formula & symmetry & system & functional & remark & result \\
\hline
GaAlSb2 & P-4m2 & Sb vacancy & r²SCAN+rVV10 with HSE06 band edges & - & unpaired electrons (charge +1) 0.00; unpaired electrons (charge 0) 1; unpaired electrons (charge -1) 0.00; unpaired electrons (charge -2) 1; unpaired electrons (charge -3) 0.00 \\
MgHgZn2Se4 & I-42m, #121 & Vac_{Zn} defect & r²SCAN+rVV10 with HSE06 band edges & further charges may be stable & unpaired electrons (charge +2) 0.00; unpaired electrons (charge 0) 0.00; unpaired electrons (charge -1) 1; unpaired electrons (charge -2) 0.00 \\
LaV3O9 & P21/m & interstitial V & r²SCAN with HSE06 band edges & further charges may be stable & unpaired electrons (charge +5) 0.00; unpaired electrons (charge +4) 1; unpaired electrons (charge +3) 2; unpaired electrons (charge +2) 1; unpaired electrons (charge 0) 3 \\
Bi2W2O9 & Pbcn, #60 & W_{i} defect & r²SCAN with HSE06 band edges & further charges may be stable & unpaired electrons (charge +6) 0.00; unpaired electrons (charge +5) 1; unpaired electrons (charge +4) 0.00; unpaired electrons (charge +3) 1; unpaired electrons (charge +2) 2; unpaired electrons (charge +1) 1 \\